Simulation summary

crystal  symmetry  system  functional  ΔE_sub [eV]
trigonal Pt4 S1 Se5 Te2  #156  substitutional arsenic on the tellurium site (site 1 of 2), 1 out of 6  rVV10  0.04